Relaxed structures from a DFT study of interstitial O near the interface of HfO2/SiO2 on Si(001)

They can include metastable forms and reference structures, such as a clean host or a free molecule. Learned potentials proposed many of the starting structures, and made any amorphous part.

A periodic cell (H4Hf33O131Si122, charge -1, net moment 1 μB), relaxed in r2SCAN:
290
Lattice="10.8885 0 0 0 10.8885 0 1.0762 -0.3654 37.9438" pbc="T T T"
O 2.926 2.755 0.206
O 8.385 8.136 0.226
Si 9.536 9.282 0.205
Si 4.106 3.88 0.256
Si 2.07 7.049 0.316
Si 1.662 1.753 0.431
Si 4.176 9.399 0.366
Si 7.589 1.822 0.525
Si 7.267 6.986 0.47
Si 9.272 3.609 0.573
Si 0.327 8.174 1.505
Si 2.92 0.069 1.592
Si 5.765 2.818 1.631
Si 8.579 0.052 1.679
Si 3.111 5.497 1.698
Si 5.712 8.231 1.717
Si 8.396 5.409 1.776
Si 0.176 2.805 1.859
Si 4.365 1.408 2.941
Si 1.651 4.197 3.049
Si 9.874 6.829 2.96
Si 1.614 9.556 2.963
Si 7.125 9.61 3.006
Si 7.013 4.138 3.135
Si 4.424 6.842 3.097
Si 9.862 1.325 3.174
Si 8.498 8.207 4.339
Si 5.73 0.07 4.355
Si 8.437 2.746 4.423
Si 3.026 2.775 4.351
Si 0.306 5.535 4.418
Si 3.002 8.231 4.363
Si 0.353 -0.016 4.464
Si 5.735 5.511 4.508
Si 9.828 4.134 5.745
Si 4.383 9.589 5.727
Si 1.702 1.411 5.757
Si 7.073 1.405 5.759
Si 4.347 4.124 5.773
Si 1.663 6.891 5.755
Si 7.153 6.879 5.773
Si 9.834 9.538 5.765
Si 8.467 0.047 7.087
Si 3.057 0.066 7.134
Si 0.314 2.775 7.104
Si 5.738 2.781 7.119
Si 3.009 5.521 7.109
Si 8.493 5.496 7.139
Si 0.312 8.21 7.143
Si 5.764 8.244 7.109
Si 9.821 1.411 8.449
Si 4.413 1.434 8.497
Si 7.105 4.131 8.477
Si 1.657 4.168 8.458
Si 4.398 6.864 8.458
Si 9.852 6.855 8.505
Si 1.684 9.58 8.475
Si 7.134 9.6 8.47
Si 0.284 0.037 9.807
Si 5.809 0.088 9.84
Si 3.052 2.848 9.808
Si 8.463 2.761 9.842
Si 5.755 5.51 9.834
Si 3.067 8.234 9.845
Si 8.485 8.235 9.842
Si 0.314 5.493 9.867
Si 1.662 1.454 11.049
Si 9.793 4.144 11.191
Si 4.412 4.176 11.233
Si 1.696 6.868 11.195
Si 7.111 6.88 11.179
Si 4.486 9.595 11.169
Si 9.83 9.585 11.23
Si 7.138 1.415 11.269
Si 3.092 0.164 12.357
Si 11.177 2.725 12.452
Si 5.783 2.822 12.614
Si 8.438 5.534 12.568
Si 3.078 5.579 12.602
Si 11.22 8.214 12.562
Si 5.844 8.254 12.608
Si 8.464 0.006 12.664
Si 1.655 4.106 13.733
Si 1.799 9.667 13.67
Si 4.411 1.398 13.875
Si 9.874 1.381 13.915
Si 9.85 6.853 13.93
Si 7.076 4.223 14.004
Si 4.401 7.006 13.993
Si 7.2 9.516 14.148
Si 0.672 0.217 15.109
Si 2.757 2.563 15.078
Si 11.014 5.197 15.095
Si 3.514 8.931 15.098
Si 5.315 10.522 15.148
Si 8.73 3.001 15.17
Si 5.925 5.867 15.365
O 1.684 1.42 15.521
O 9.88 4.101 15.588
Si 8.419 7.858 15.551
O 7.178 6.826 15.797
H 0.847 5.841 16.203
O 8.005 2.245 16.408
O 3.18 3.3 16.439
O 11.352 10.238 16.467
H 5.52 0.034 16.566
O 2.888 8.977 16.607
O 5.063 5.579 16.702
O 9.143 8.062 16.999
Si 1.525 9.391 17.406
O 0.813 7.976 17.677
O 6.442 3.775 17.814
Si 7.75 2.827 17.936
O 1.075 4.037 17.903
Si 2.581 3.415 17.967
O 9.16 3.55 18.208
Si 5.27 4.836 18.151
O 10.157 5.917 18.194
Si 10.216 7.525 18.159
O 2.522 1.937 18.581
O 3.806 4.281 18.631
Si 10.514 4.374 18.676
O 1.933 10.262 18.68
O 7.263 1.646 18.887
O 5.853 5.847 19.256
Si 1.91 0.776 19.535
O 10.043 8.304 19.579
O 6.372 10.198 19.791
O 11.253 1.112 19.863
Si 7.259 0.641 20.169
O 10.712 3.967 20.172
O 8.842 0.304 20.338
O 2.802 0.635 20.844
Si 6.408 5.606 20.794
O 7.744 4.743 20.883
O 10.294 6.206 20.95
Si 10.122 1.002 21.012
Si 10.458 7.738 21.078
Hf 5.646 9.065 21.218
O 6.625 7.162 21.349
O 3.83 8.202 21.286
O 6.678 1.256 21.531
O 5.172 4.847 21.532
O 2.724 5.848 21.589
O 1.148 8.077 21.62
Hf 9.596 4.53 21.796
O 9.787 2.363 21.864
Si 2.639 7.404 22.031
O 2.976 3.244 22.178
Si 3.715 4.673 22.173
O 10.637 0.127 22.27
O 9.65 8.495 22.273
O 7.115 9.535 22.531
O 4.735 10.383 22.557
Hf 3.082 1.047 22.753
O 11.231 4.757 23.139
O 8.878 6.084 23.066
Hf 7.692 7.678 23.215
O 2.243 10.02 23.3
Hf 6.47 0.545 23.426
Hf 11.239 9.426 23.407
O 1.405 1.867 23.467
O 4.827 1.88 23.683
O 2.863 7.533 23.67
O 3.7 4.906 23.816
Hf 10.21 1.789 23.858
O 5.621 7.545 23.935
O 8.221 1.397 23.962
O 6.603 4.767 23.998
Hf 1.809 3.829 24.14
O 9.139 3.757 24.063
Hf 4.138 9.186 24.176
O 11.212 7.715 24.598
Hf 10.152 5.877 24.669
O 10.564 -0.148 24.802
O 5.944 10.004 24.947
Hf 7.446 3.293 24.987
Hf 5.229 5.782 24.982
O 8.494 7.735 24.992
O 3.502 0.244 25.101
O 11.089 2.963 25.317
O 1.193 5.416 25.443
O 6.49 1.493 25.596
Hf 4.474 2.095 25.713
O 2.688 2.956 25.84
Hf 1.968 7.217 25.892
O 3.513 8.664 26.021
O 5.458 3.891 26.106
O 3.651 6.009 26.373
O 6.592 6.249 26.475
O 9.553 5.937 26.584
O 8.493 9.806 26.658
O 1.114 9.073 26.83
Hf 10.404 10.437 26.816
Hf 6.671 10.621 26.754
O 7.878 3.635 26.939
Hf 8.14 7.585 26.924
Hf 2.912 10.391 26.921
O 1.394 0.731 27.001
O 9.868 1.457 27.08
Hf 0.895 2.674 27.14
O 4.609 0.771 27.391
O 6.369 8.773 27.614
Hf 6.423 4.786 27.933
O 1.781 6.827 27.98
O 9.871 7.868 28.064
O 10.326 3.865 28.223
O 7.177 1.058 28.255
O 2.203 3.77 28.271
Hf 8.788 2.458 28.384
Hf 3.287 5.488 28.361
O 4.806 3.584 28.644
Hf 9.877 5.797 28.716
O 7.943 6.038 28.664
O 5.098 6.352 28.849
O 2.727 9.547 28.847
Hf 11.652 8.456 28.934
O 10.564 10.287 28.922
Hf 5.513 1.759 29.255
Hf 5.653 8.274 29.416
O 0.906 1.864 29.453
O 7.237 3.402 29.467
O 5.273 10.399 29.738
O 3.631 1.401 29.963
Hf 2.386 2.994 30.142
O 11.011 6.906 30.125
O 9.226 1.818 30.311
O 2.801 5.162 30.323
O 7.301 8.187 30.378
Hf 3.429 10.258 30.539
Hf 10.863 0.478 30.594
O 9.521 4.573 30.794
O 4.311 8.396 30.949
O 0.999 9.312 30.868
O 5.858 2.352 31.299
Hf 7.913 3.18 31.394
O 1.892 0.764 31.704
O 1.094 3.651 31.671
Si 7.687 8.395 31.925
O 3.566 3.416 31.997
Si 10.598 4.441 31.971
O 7.067 4.872 32.113
Hf 11.154 7.819 32.074
O 9.156 7.851 32.19
O 9.884 0.037 32.319
O 2.373 7.2 32.321
O 7.442 9.939 32.339
Hf 2.518 5.177 32.391
Si 4.817 2.57 32.523
O 11.228 5.779 32.614
O 7.844 1.697 32.73
O 6.507 7.565 32.782
O 3.247 9.816 32.798
Si 8.414 0.213 32.946
O 4.187 1.164 33.033
O 4.729 5.921 32.969
Hf 4.058 7.929 32.972
Si 2.722 0.436 33.06
O 9.831 3.538 33.124
Si 6.376 5.911 33.095
O 5.43 3.31 33.858
O 11.216 8.667 33.906
O 1.917 0.733 34.409
O 2.427 5.158 34.402
O 7.192 5.814 34.527
O 8.269 0.019 34.587
Si 10.015 3.415 34.756
O 3.426 7.587 34.865
O 11.531 2.871 35.164
O 8.835 2.482 35.329
O 9.646 4.883 35.33
O 9.275 7.445 35.267
Si 10.785 8.099 35.323
O 3.502 2.53 35.419
Si 5.126 2.786 35.367
Si 2.445 6.408 35.407
Si 1.975 1.939 35.482
Si 8.498 6.038 35.46
Si 7.831 1.224 35.555
O 6.22 1.572 35.561
O 11.834 6.947 35.769
O 5.474 3.813 36.611
O 10.844 9.214 36.566
O 2.892 5.855 36.901
O 1.895 1.264 36.972
O 7.889 6.001 36.987
O 8.163 0.763 37.081
H 5.897 9.604 37.101
H 10.877 3.71 37.224
O 4.176 7.887 37.864

A periodic cell (H4Hf33O131Si122), relaxed in r2SCAN:
290
Lattice="10.8885 0 0 0 10.8885 0 1.0762 -0.3654 37.9438" pbc="T T T"
O 2.868 2.735 0.222
Si 9.479 9.262 0.223
Si 4.049 3.858 0.259
Si 2.018 7.028 0.323
O 8.332 8.115 0.265
Si 1.602 1.73 0.403
Si 4.126 9.381 0.377
Si 7.531 1.791 0.516
Si 7.213 6.961 0.469
Si 9.21 3.576 0.57
Si 0.264 8.136 1.527
Si 2.85 0.043 1.596
Si 5.7 2.775 1.639
Si 8.502 0.02 1.698
Si 3.04 5.46 1.715
Si 5.647 8.193 1.73
Si 8.329 5.369 1.782
Si 0.108 2.76 1.855
Si 4.294 1.369 2.945
Si 1.578 4.149 3.048
Si 9.804 6.784 2.965
Si 1.548 9.521 2.97
Si 7.054 9.568 3.017
Si 6.945 4.095 3.139
Si 4.354 6.803 3.105
Si 9.792 1.288 3.18
Si 5.648 0.02 4.367
Si 2.948 2.724 4.362
Si 8.36 2.699 4.437
Si 0.225 5.478 4.427
Si 2.924 8.184 4.377
Si 8.421 8.154 4.351
Si 5.656 5.457 4.516
Si 0.272 10.822 4.475
Si 4.302 9.536 5.739
Si 1.62 1.358 5.764
Si 6.994 1.351 5.765
Si 4.267 4.068 5.779
Si 9.747 4.081 5.756
Si 1.581 6.832 5.759
Si 7.072 6.823 5.777
Si 9.753 9.482 5.771
Si 2.965 0.004 7.148
Si 8.376 -0.02 7.099
Si 0.226 2.712 7.117
Si 5.649 2.717 7.131
Si 2.92 5.454 7.12
Si 5.675 8.177 7.12
Si 8.402 5.435 7.152
Si 0.219 8.144 7.153
Si 9.73 1.342 8.453
Si 4.324 1.365 8.505
Si 1.568 4.098 8.471
Si 7.014 4.066 8.485
Si 4.308 6.791 8.462
Si 9.754 6.791 8.516
Si 1.586 9.513 8.481
Si 7.039 9.53 8.48
Si 11.067 -0.039 9.821
Si 8.365 2.683 9.848
Si 2.955 2.766 9.826
Si 2.967 8.156 9.844
Si 5.706 0.008 9.857
Si 5.654 5.429 9.851
Si 11.104 5.423 9.877
Si 8.377 8.158 9.864
Si 1.568 1.361 11.062
Si 4.315 4.086 11.249
Si 9.697 4.06 11.188
Si 1.597 6.798 11.196
Si 6.995 6.802 11.198
Si 4.375 9.506 11.173
Si 9.717 9.514 11.246
Si 7.042 1.332 11.273
Si 2.974 0.051 12.39
Si 11.079 2.636 12.459
Si 5.676 2.708 12.634
Si 8.329 5.434 12.568
Si 2.966 5.492 12.604
Si 11.12 8.147 12.568
Si 5.706 8.169 12.635
Si 8.344 -0.074 12.696
Si 1.552 4.019 13.731
Si 1.676 9.58 13.727
Si 4.303 1.266 13.892
Si 9.792 1.289 13.918
Si 9.746 6.771 13.89
Si 6.973 4.113 14
Si 4.25 6.919 14.012
Si 7.04 9.445 14.169
Si 2.676 2.481 15.076
Si 10.927 5.144 15.086
Si 0.571 0.153 15.191
Si 8.657 2.913 15.172
Si 3.299 8.772 15.225
Si 5.135 10.391 15.243
Si 5.813 5.765 15.343
Si 8.302 7.775 15.49
O 1.591 1.363 15.564
O 9.795 4.037 15.551
O 7.079 6.725 15.678
H 0.79 5.819 16.155
O 7.967 2.119 16.401
O 3.217 3.245 16.375
O 11.221 10.186 16.543
H 5.4 -0.042 16.634
O 5.027 5.543 16.727
O 2.53 8.648 16.664
O 9.005 7.943 16.928
Si 1.31 9.316 17.563
O 6.474 3.727 17.725
O 1.113 3.919 17.799
Si 7.758 2.752 17.924
Si 2.641 3.347 17.921
O 10.114 5.774 17.997
O 9.21 3.402 18.138
Si 5.304 4.766 18.149
Si 9.867 7.358 18.238
O 11.3 8.133 18.151
O 2.7 1.866 18.517
Si 10.543 4.28 18.545
O 3.832 4.231 18.607
O 1.979 10.255 18.666
O 7.258 1.666 18.963
O 5.934 5.722 19.266
Si 2.087 0.76 19.538
O 9.074 7.735 19.594
O 0.6 1.259 19.887
O 6.68 10.2 19.907
O 10.776 3.919 20.05
Si 7.494 0.683 20.245
O 9.106 0.527 20.3
O 10.828 6.272 20.672
O 2.992 0.575 20.831
O 7.993 4.797 20.843
Si 6.546 5.477 20.782
Si 10.369 1.188 21.042
Si 9.872 7.485 21.061
O 6.532 7.011 21.402
Hf 5.939 9.094 21.357
O 5.456 4.49 21.506
O 7.007 1.252 21.657
Hf 9.925 4.69 21.675
O 3.235 5.86 21.656
O 10.151 8.912 21.679
O 10.05 2.523 21.963
O 3.106 3.176 22.037
O 4.178 8.311 22.027
O 1.574 7.923 22.058
Si 3.987 4.504 22.161
O 10.912 0.315 22.297
O 9.157 6.673 22.362
Si 2.969 7.28 22.384
O 5.024 10.587 22.603
Hf 3.272 1.104 22.741
O 7.309 9.207 22.684
O 11.422 4.93 23.114
Hf 11.485 9.332 23.122
O 2.468 10.099 23.328
Hf 7.44 7.235 23.385
Hf 6.601 0.777 23.575
O 1.621 1.941 23.579
O 5.005 2.057 23.697
O 3.894 4.691 23.819
Hf 10.431 1.662 23.895
O 6.7 5.342 23.886
O 8.38 1.902 24.007
O 9.099 4.542 24.044
O 3.19 7.26 24.058
Hf 4.286 9.298 24.148
Hf 1.897 3.893 24.165
O 5.676 7.722 24.277
O 11.395 7.857 24.614
O 10.644 -0.18 24.73
Hf 10.34 6.02 24.717
Hf 7.556 3.646 24.919
O 8.687 7.478 24.911
Hf 5.058 5.951 25.025
O 6.074 10.171 24.951
O 3.658 0.424 25.11
O 11.09 3.079 25.257
O 1.3 5.498 25.505
O 6.622 1.637 25.626
Hf 4.594 2.234 25.755
O 2.762 3.068 25.905
O 5.63 4.064 25.88
Hf 2.061 7.351 25.958
O 3.594 8.824 26.044
O 3.706 6.064 26.508
O 6.637 6.345 26.461
O 8.581 9.789 26.541
O 9.77 6.032 26.652
Hf 10.488 10.489 26.742
Hf 6.787 -0.208 26.766
O 1.435 0.826 26.91
O 7.979 3.76 26.885
Hf 8.254 7.608 26.88
O 1.188 9.149 26.884
Hf 2.996 10.527 26.914
O 9.917 1.515 27.027
Hf 0.944 2.767 27.12
O 4.708 0.858 27.4
O 6.479 8.843 27.622
Hf 6.496 4.898 27.874
O 1.872 6.926 28.078
O 9.905 7.948 28.129
O 10.386 3.923 28.233
O 7.271 1.11 28.258
Hf 8.85 2.526 28.345
O 2.235 3.819 28.336
O 4.905 3.604 28.389
Hf 3.32 5.536 28.456
O 8.011 6.119 28.62
Hf 9.948 5.864 28.754
O 5.167 6.382 28.888
O 2.74 9.718 28.872
O 10.583 10.372 28.878
Hf 11.677 8.547 28.962
Hf 5.584 1.856 29.198
O 0.919 1.893 29.411
O 7.267 3.462 29.422
Hf 5.728 8.316 29.401
O 5.364 10.465 29.72
O 3.71 1.505 29.936
Hf 2.362 2.991 30.193
O 11.063 6.951 30.162
O 9.249 1.897 30.286
O 2.894 5.141 30.393
O 7.346 8.193 30.395
Hf 3.549 10.357 30.521
Hf 10.866 0.52 30.565
O 9.518 4.651 30.798
O 4.359 8.457 30.927
O 0.92 9.384 30.891
O 5.845 2.484 31.265
Hf 7.915 3.238 31.364
O 1.941 0.853 31.652
O 1.062 3.705 31.678
Si 7.693 8.424 31.946
Si 10.576 4.503 31.989
O 3.503 3.401 32.091
O 7.073 4.927 32.103
Hf 11.147 7.869 32.089
O 9.154 7.878 32.244
O 9.877 0.105 32.3
O 2.37 7.229 32.303
O 7.439 9.975 32.322
Hf 2.5 5.2 32.423
Si 4.823 2.607 32.518
O 7.811 1.739 32.69
O 11.217 5.822 32.659
O 6.497 7.606 32.794
O 3.228 9.85 32.764
Si 8.402 0.263 32.913
Hf 4.051 7.965 32.941
Si 2.746 0.482 33.018
O 4.246 1.157 32.991
O 4.72 5.953 32.967
O 9.798 3.582 33.123
Si 6.367 5.95 33.088
O 5.435 3.334 33.864
O 11.213 8.708 33.936
O 1.921 0.782 34.355
O 2.423 5.179 34.427
O 7.179 5.838 34.524
O 8.258 0.059 34.555
Si 9.991 3.439 34.749
O 3.424 7.616 34.858
O 11.51 2.894 35.154
O 8.814 2.506 35.337
O 9.633 4.902 35.345
O 9.265 7.46 35.294
Si 10.773 8.118 35.336
Si 1.957 1.964 35.449
O 3.49 2.545 35.416
Si 5.112 2.801 35.36
Si 2.444 6.444 35.408
Si 7.813 1.242 35.537
Si 8.482 6.054 35.456
O 6.202 1.588 35.567
O 11.836 6.983 35.794
O 5.439 3.81 36.631
O 10.802 9.219 36.601
O 1.86 1.265 36.935
O 2.875 5.854 36.9
O 7.853 5.997 36.98
O 8.137 0.75 37.061
H 5.849 9.583 37.114
H 10.822 3.676 37.225
O 4.116 7.875 37.9

A periodic cell (H4Hf33O131Si122, charge -1, net moment 1 μB), relaxed in r2SCAN:
290
Lattice="10.8885 0 0 0 10.8885 0 1.0762 -0.3654 37.9438" pbc="T T T"
O 2.868 2.728 0.2
O 8.327 8.112 0.242
Si 9.476 9.26 0.236
Si 4.048 3.854 0.272
Si 2.013 7.028 0.339
Si 1.602 1.727 0.412
Si 4.119 9.377 0.392
Si 7.526 1.787 0.533
Si 7.209 6.961 0.479
Si 9.202 3.571 0.584
Si 0.258 8.134 1.523
Si 2.843 0.04 1.598
Si 5.695 2.772 1.638
Si 8.5 0.014 1.698
Si 3.038 5.457 1.712
Si 5.644 8.189 1.732
Si 8.322 5.37 1.782
Si 0.108 2.756 1.855
Si 4.289 1.366 2.951
Si 9.799 6.782 2.971
Si 1.543 9.517 2.974
Si 7.05 9.565 3.023
Si 1.575 4.149 3.054
Si 6.94 4.092 3.142
Si 4.351 6.798 3.111
Si 9.791 1.284 3.182
Si 8.417 8.152 4.348
Si 5.643 0.016 4.366
Si 2.943 2.722 4.359
Si 8.357 2.695 4.431
Si 0.222 5.477 4.425
Si 2.921 8.179 4.373
Si 5.653 5.455 4.516
Si 0.269 10.82 4.475
Si 4.297 9.531 5.74
Si 6.99 1.348 5.764
Si 1.618 1.355 5.765
Si 4.263 4.065 5.78
Si 9.743 4.078 5.755
Si 1.577 6.831 5.761
Si 7.069 6.821 5.779
Si 9.748 9.48 5.773
Si 2.962 0.001 7.144
Si 8.372 -0.022 7.094
Si 0.222 2.71 7.112
Si 5.646 2.714 7.125
Si 8.4 5.432 7.147
Si 2.915 5.452 7.115
Si 0.215 8.142 7.149
Si 5.672 8.174 7.116
Si 9.727 1.34 8.45
Si 4.321 1.363 8.504
Si 1.564 4.097 8.469
Si 7.011 4.063 8.482
Si 4.304 6.788 8.461
Si 9.751 6.788 8.515
Si 1.583 9.51 8.48
Si 7.036 9.529 8.479
Si 11.064 -0.041 9.813
Si 8.361 2.681 9.839
Si 2.953 2.764 9.818
Si 5.65 5.427 9.843
Si 2.963 8.153 9.838
Si 5.703 0.006 9.851
Si 11.1 5.42 9.872
Si 8.374 8.157 9.857
Si 1.564 1.36 11.056
Si 4.312 4.085 11.245
Si 9.692 4.057 11.185
Si 1.594 6.796 11.194
Si 6.992 6.8 11.193
Si 4.37 9.505 11.17
Si 9.714 9.512 11.242
Si 7.04 1.331 11.269
Si 2.97 0.05 12.376
Si 11.075 2.634 12.446
Si 5.673 2.707 12.623
Si 8.324 5.433 12.554
Si 2.964 5.49 12.595
Si 11.117 8.146 12.559
Si 5.702 8.167 12.623
Si 8.342 -0.074 12.686
Si 1.551 4.013 13.724
Si 1.671 9.584 13.722
Si 4.298 1.265 13.883
Si 9.788 1.29 13.915
Si 9.74 6.771 13.882
Si 6.97 4.112 13.995
Si 4.251 6.915 14.01
Si 7.038 9.442 14.161
Si 2.675 2.475 15.061
Si 10.918 5.14 15.062
Si 0.569 0.156 15.174
Si 8.653 2.915 15.152
Si 3.297 8.77 15.207
Si 5.128 10.385 15.224
Si 5.813 5.764 15.327
Si 8.295 7.775 15.473
O 1.591 1.362 15.568
O 9.79 4.037 15.554
O 7.074 6.724 15.688
H 0.78 5.811 16.138
O 7.97 2.122 16.394
O 3.217 3.239 16.368
O 11.218 10.195 16.539
H 5.385 -0.049 16.617
O 5.032 5.534 16.72
O 2.531 8.654 16.657
O 9 7.942 16.92
Si 1.309 9.321 17.545
O 6.475 3.719 17.742
O 1.115 3.917 17.803
Si 7.763 2.747 17.911
Si 2.644 3.345 17.907
O 10.116 5.778 18.007
O 9.211 3.401 18.144
Si 5.303 4.763 18.138
O 11.298 8.14 18.144
Si 9.866 7.365 18.221
O 2.703 1.867 18.519
Si 10.544 4.28 18.537
O 3.833 4.227 18.603
O 1.973 10.252 18.665
O 7.273 1.657 18.957
O 5.927 5.718 19.266
Si 2.086 0.758 19.527
O 9.083 7.737 19.59
O 0.602 1.261 19.89
O 6.683 10.199 19.915
O 10.773 3.92 20.047
Si 7.498 0.684 20.242
O 9.108 0.52 20.315
O 10.835 6.273 20.681
O 2.988 0.576 20.829
O 7.992 4.797 20.849
Si 6.543 5.474 20.776
Si 10.373 1.189 21.044
Si 9.876 7.487 21.053
O 6.527 7.007 21.403
Hf 5.943 9.088 21.356
O 5.457 4.488 21.511
O 7.006 1.256 21.655
Hf 9.929 4.695 21.664
O 3.238 5.862 21.663
O 10.156 8.911 21.683
O 10.056 2.523 21.968
O 3.101 3.182 22.047
O 4.18 8.314 22.036
O 1.577 7.923 22.069
Si 3.989 4.505 22.166
O 10.918 0.316 22.302
O 9.155 6.676 22.358
Si 2.972 7.282 22.391
O 5.025 10.588 22.604
Hf 3.271 1.101 22.733
O 7.31 9.203 22.684
O 11.419 4.927 23.12
Hf 11.487 9.333 23.123
O 2.471 10.102 23.332
Hf 7.443 7.23 23.383
Hf 6.601 0.782 23.571
O 1.624 1.938 23.584
O 5.004 2.057 23.697
O 3.896 4.692 23.825
Hf 10.433 1.663 23.896
O 6.697 5.34 23.89
O 8.381 1.905 24.009
O 9.097 4.548 24.062
O 3.195 7.26 24.066
Hf 1.899 3.891 24.164
Hf 4.291 9.301 24.151
O 5.68 7.724 24.281
O 11.398 7.861 24.62
O 10.644 -0.178 24.735
Hf 10.343 6.021 24.72
Hf 7.556 3.647 24.925
O 8.687 7.478 24.913
Hf 5.059 5.954 25.029
O 6.08 10.175 24.951
O 3.664 0.423 25.118
O 11.093 3.077 25.26
O 1.303 5.499 25.507
O 6.623 1.641 25.628
Hf 4.594 2.234 25.755
O 2.763 3.069 25.907
O 5.629 4.066 25.887
Hf 2.063 7.352 25.963
O 3.597 8.826 26.049
O 3.709 6.066 26.514
O 6.639 6.348 26.466
O 8.584 9.792 26.545
O 9.775 6.039 26.657
Hf 10.491 10.491 26.746
Hf 6.79 -0.203 26.767
O 1.439 0.827 26.913
O 7.979 3.763 26.891
Hf 8.257 7.609 26.882
O 1.192 9.151 26.89
Hf 3 10.528 26.921
O 9.919 1.517 27.033
Hf 0.947 2.769 27.124
O 4.712 0.863 27.404
O 6.478 8.85 27.624
Hf 6.498 4.901 27.879
O 1.876 6.929 28.083
O 9.906 7.953 28.134
O 10.389 3.928 28.233
O 7.273 1.115 28.26
O 2.238 3.822 28.338
Hf 8.854 2.53 28.351
O 4.906 3.613 28.399
Hf 3.324 5.538 28.464
O 8.013 6.123 28.622
Hf 9.951 5.867 28.761
O 5.17 6.388 28.892
O 2.744 9.723 28.88
O 10.586 10.376 28.881
Hf 11.679 8.549 28.969
Hf 5.586 1.861 29.204
O 0.921 1.897 29.411
O 7.271 3.466 29.426
Hf 5.728 8.322 29.405
O 5.369 10.474 29.726
O 3.711 1.51 29.936
Hf 2.363 2.995 30.198
O 11.067 6.953 30.164
O 9.255 1.903 30.288
O 2.896 5.141 30.396
O 7.346 8.196 30.396
Hf 3.554 10.363 30.53
Hf 10.87 0.523 30.571
O 9.521 4.657 30.796
O 4.363 8.463 30.929
O 0.916 9.386 30.897
O 5.844 2.494 31.267
Hf 7.916 3.243 31.372
O 1.941 0.856 31.651
O 1.062 3.707 31.68
Si 7.694 8.424 31.948
Si 10.576 4.506 31.991
O 3.502 3.402 32.094
O 7.073 4.932 32.102
Hf 11.149 7.873 32.102
O 9.156 7.877 32.238
O 9.876 0.109 32.3
O 2.373 7.231 32.301
O 7.442 9.975 32.322
Hf 2.5 5.201 32.434
Si 4.823 2.61 32.525
O 7.808 1.737 32.68
O 11.219 5.824 32.66
O 6.498 7.608 32.795
O 3.223 9.851 32.762
Si 8.402 0.265 32.918
Si 2.744 0.485 33.021
O 4.247 1.153 32.977
O 4.722 5.955 32.967
Hf 4.05 7.966 32.951
O 9.792 3.585 33.119
Si 6.369 5.951 33.094
O 5.435 3.333 33.869
O 11.206 8.713 33.94
O 1.92 0.783 34.355
O 2.428 5.185 34.429
O 7.18 5.839 34.525
O 8.255 0.063 34.556
Si 9.988 3.44 34.752
O 3.42 7.618 34.854
O 11.508 2.893 35.143
O 8.806 2.508 35.323
O 9.632 4.905 35.339
O 9.261 7.461 35.284
Si 10.767 8.124 35.346
O 3.487 2.546 35.402
Si 5.111 2.803 35.372
Si 2.443 6.446 35.42
Si 7.811 1.242 35.549
Si 1.956 1.963 35.457
Si 8.48 6.056 35.467
O 6.2 1.585 35.561
O 11.831 6.981 35.781
O 5.439 3.81 36.635
O 10.802 9.219 36.605
O 1.86 1.264 36.935
O 2.871 5.861 36.904
O 7.85 5.997 36.982
O 8.143 0.755 37.063
H 5.845 9.582 37.129
H 10.8 3.659 37.228
O 4.112 7.872 37.894
